DFT results

rhombohedral Tl<sub>2</sub>CdSnCl<sub>6</sub> in R-3 by r2SCAN+rVV10 => calculated smallest valence-to-conduction band separation at the same k-point 3.09 eV, calculated energy gap including spin-orbit interaction 2.54 eV
triclinic Si<sub>2</sub>C<sub>2</sub>H<sub>3</sub>Cl<sub>5</sub> in P-1 by hybrid DFT (HSE06) => calculated smallest valence-to-conduction band separation at the same k-point 6.53 eV, calculated energy gap including spin-orbit interaction 6.45 eV
Fr3RbF4 in Cmmm by hybrid DFT (HSE06) => calculated smallest valence-to-conduction band separation at the same k-point 6.35 eV, calculated energy gap including spin-orbit interaction 5.96 eV, calculated min. direct gap (incl. SOC) 6.08 eV
monoclinic Co<sub>4</sub>InO<sub>8</sub> in C2/m by hybrid DFT (HSE06) => calculated smallest valence-to-conduction band separation at the same k-point 2.23 eV
NiInPuO6 in P-31c by hybrid DFT (HSE06) => calculated smallest valence-to-conduction band separation at the same k-point 2.49 eV
monoclinic Bi<sub>4</sub>Sb<sub>2</sub>S<sub>9</sub> in C2/c by hybrid DFT (HSE06) => calculated smallest valence-to-conduction band separation at the same k-point 2.25 eV, calculated energy gap including spin-orbit interaction 1.62 eV, calculated min. direct gap (incl. SOC) 1.83 eV
monoclinic Cs<sub>2</sub>Hf<sub>2</sub>O<sub>5</sub> in C2/m by hybrid DFT (HSE06) => calculated smallest valence-to-conduction band separation at the same k-point 5.41 eV, calculated energy gap including spin-orbit interaction 5.39 eV, calculated min. direct gap (incl. SOC) 5.39 eV
triclinic PdAu<sub>2</sub>F<sub>6</sub> in P-1 by r2SCAN+rVV10 => calculated smallest valence-to-conduction band separation at the same k-point 0.60 eV, calculated energy gap including spin-orbit interaction 0.51 eV
orthorhombic YWO<sub>4</sub> in Cmmm by GW (G0W0@r2SCAN) => calculated smallest valence-to-conduction band separation at the same k-point 2.45 eV, QP renormalization factor Z<sub>VBM</sub> 0.77, quasi-particle pole strength at the conduction band bottom 0.78
rhombohedral CaMgP<sub>2</sub>Se<sub>6</sub> in R3 by hybrid DFT (HSE06) => calculated smallest valence-to-conduction band separation at the same k-point 3.08 eV, calculated energy gap including spin-orbit interaction 3.04 eV
trigonal Ca<sub>2</sub>(OH)<sub>2</sub>BrCl in P3m1 by DFT (r2SCAN) => calculated smallest valence-to-conduction band separation at the same k-point 5.19 eV
orthorhombic Li<sub>2</sub>SrUCl<sub>8</sub> in Cmmm by hybrid DFT (HSE06) => calculated smallest valence-to-conduction band separation at the same k-point 3.30 eV
triclinic Zr<sub>2</sub>ON<sub>2</sub> in P1 by hybrid DFT (HSE06) => calculated smallest valence-to-conduction band separation at the same k-point 2.95 eV, calculated energy gap including spin-orbit interaction 2.87 eV
hexagonal CsUSe<sub>2</sub> in P6<sub>3</sub>/mmc by hybrid DFT (HSE06) => calculated smallest valence-to-conduction band separation at the same k-point 0.67 eV
orthorhombic NaCd<sub>2</sub>F<sub>5</sub> in Cmcm by hybrid DFT (HSE06) => calculated smallest valence-to-conduction band separation at the same k-point 5.63 eV, calculated energy gap including spin-orbit interaction 5.43 eV
orthorhombic Gd<sub>3</sub>AlS<sub>6</sub> in Cmc2<sub>1</sub> by hybrid DFT (HSE06) => calculated smallest valence-to-conduction band separation at the same k-point 3.13 eV